DFT results

| compound | symmetry | system | functional | result |
|---|---|---|---|---|
| tetragonal ordered Cd<sub>0.5</sub>Zn<sub>0.5</sub>Te | P-4m2, #115 | -2.4% equibiaxial strain in (110) | PBE0@PBE | computed band gap 2.39 eV |
| trigonal HfSnS<sub>4</sub> | P3m1, #156 | - | r2SCAN+D3(BJ) | formation energy -1.24 eV/atom |
| orthorhombic KYGa<sub>2</sub>Sb<sub>2</sub> | Pmm2, #25 | 4.5 GPa | DFT-LDA | computed band gap 0.00 eV |
| tetragonal CaCuO<sub>2</sub> | P4/mmm, #123 | - | SevenNet-l3i5 (machine-learned potential) | formation energy -1.78 eV/atom |